According to r2SCAN+rVV10, Ge1 Hf1 Se1 in P4/nmm, No. 129 has a net magnetic moment μ of 0.00 μB per atom.

According to HSE, cesium lead copper fluoride (Cs₃Pb₄CuF₁₂) in I4̄2m, No. 121 has a volume per atom of 23.6 Å³ per atom.

According to HSE06+D3, ThS2 in P63/mmc has a calculated minimum direct band gap of 1.57 eV, a calculated band-gap energy (incl. SOC) of 1.26 eV, a density of 6.20 g/cm³ and an energy above the lowest-energy combination of other phases of 569 meV/atom. Experiment gives ThS2 (Pnma) a density of 7.3 g/cm³ (pycnometry).

At the r²SCAN level, the (110) facet of Ag23 Br8 In1 S8 in C2, No. 5 (remark: perhaps lowered by a distortion) shows a surface energy γ of 0.22 J/m2.